First-principles data

We ran AM05 on Fe₆GaGe (space group P4/mmm) and found that its DOS within ~0.2 eV of EF is 0.531 states/eV per atom, its spin polarisation near the Fermi level is -64.41 % and its max. atomic spin moment ms is 2.323 μ_B. When CrCo₃ (space group Pm3̄m) is calculated with rVV10, the DOS within ~0.2 eV of EF is 1.575 states/eV per atom and the mean Fermi speed is 1.940 10⁵ m/s. When CaAg₂ (space group Imma) (biaxially strained by +3% in the (010) plane) is calculated with DFT-LDA, the DOS within ~0.2 eV of EF is 0.353 states/eV per atom, the strain energy is 16.25 meV/atom and the average in-plane stress (σxx + σyy)/2 (tensile > 0) is 3.883 GPa. We ran TPSS on Ti₃Mo₂Cu (space group P4/mmm) and found that its DOS within ~0.2 eV of EF is 1.117 states/eV per atom. We ran r2SCAN meta-GGA on Li₂PtAl (space group F4̄3m) and found that its DOS within ~0.2 eV of EF is 0.324 states/eV per atom, its mean Fermi speed is 9.026 10⁵ m/s, its directionally averaged bare plasma frequency is 7.552 eV and its directionally averaged resistivity–mean free path product is 8.627 10⁻¹⁶ Ω m². When Sr₂Au₄ZnGaIn₂ (space group C222) is calculated with HSE06 hybrid DFT, the DOS within ~0.2 eV of EF is 0.413 states/eV per atom. When SnGe₂C₂ (space group Imm2) is calculated with HSE06 hybrid DFT, the DOS within ~0.2 eV of EF is 0.119 states/eV per atom. When Mo₃Ir (space group Pm3̄n) is calculated with TPSS, the DOS within ~0.2 eV of EF is 1.206 states/eV per atom. We ran HSE06 hybrid DFT on CaYPt4In2 (space group P-6m2) and found that its DOS within ~0.2 eV of EF is 0.415 states/eV per atom. We ran PBEsol+U on Ti₃C (space group R3̄c) (keeping the Ti₃O lattice) and found that its DOS within ~0.2 eV of EF is 0.569 states/eV per atom. We ran HSE06 hybrid DFT on CaMgPd₂Al₂ (space group P3̄m1) and found that its DOS within ~0.2 eV of EF is 0.338 states/eV per atom. When Nb₂AsP (space group R3m) is calculated with HSE12s, the DOS within ~0.2 eV of EF is 0.687 states/eV per atom and the mean Fermi speed is 5.228 10⁵ m/s. We ran N12 on Ti₂Co (space group I4/mmm) and found that its DOS within ~0.2 eV of EF is 0.947 states/eV per atom, its mean Fermi speed is 2.690 10⁵ m/s, its spin polarisation near the Fermi level is 4.82 % and its max. atomic spin moment ms is 0.374 μ_B. When B2 VRu (space group Pm3̄m) (-3% (111) biaxial strain, out-of-plane dimension fixed) is calculated with DFT-LDA, the DOS within ~0.2 eV of EF is 1.478 states/eV per atom and the mean Fermi speed is 3.285 10⁵ m/s. We ran HSEsol on HfTiNbCu (space group P4mm) (keeping the HfTiNbAu lattice) and found that its DOS within ~0.2 eV of EF is 0.878 states/eV per atom and its mean Fermi speed is 4.061 10⁵ m/s. When 1T-palladium disulfide is calculated with r2SCAN+rVV10, the DOS within ~0.2 eV of EF is 0.279 states/eV per atom and the mean Fermi speed is 3.860 10⁵ m/s.